tetragonal Mg<sub>5</sub>Pd<sub>4</sub>Ni [P4/mmm] by DFT (PBEsol) => bulk modulus 104 GPa
tetragonal Zr<sub>8</sub>Ga<sub>2</sub>BC [P422] by MACE-MPA-0 (machine-learned potential) => bulk modulus 102 GPa
WPd5Pt3 [Imm2] by PET-OMAD-S (machine-learned potential) => bulk modulus 233 GPa
monoclinic ordered Hg<sub>0.2</sub>Mg<sub>0.7</sub>Zn<sub>0.1</sub>Se<sub>0.2</sub>Te<sub>0.8</sub> [Cm] by PET-OMat-S (machine-learned potential) => bulk modulus 36 GPa
tetragonal HfZrN<sub>2</sub>O [I4mm] by DFT (PBEsol) => bulk modulus 161 GPa
monoclinic Bi<sub>3</sub>Sb<sub>2</sub>S [C2/m] by DFT (PBEsol) => bulk modulus 61 GPa
orthorhombic RuPd<sub>5</sub>Pt<sub>3</sub> [Imm2] by PET-OMat-S (machine-learned potential) => bulk modulus 192 GPa
cubic PbNbF<sub>6</sub> [Fm-3m] by PET-MAD-S 1.6 (machine-learned potential) => bulk modulus 53 GPa
orthorhombic Zn<sub>2</sub>GaPN<sub>4</sub> [Pmn2<sub>1</sub>] by hybrid DFT (HSE06) => bulk modulus 197 GPa
tetragonal Ba<sub>2</sub>Zn<sub>7</sub>Al [P-4m2] by DFT (PBEsol) => bulk modulus 50 GPa
orthorhombic ordered YbNi<sub>2</sub>As<sub>1.5</sub>P<sub>0.5</sub> [Amm2] by MACE-MPA-0 (machine-learned potential) => bulk modulus 103 GPa
tetragonal PtPd<sub>4</sub>Ag<sub>4</sub> [I4/mmm] by EAM (force field) => bulk modulus 149 GPa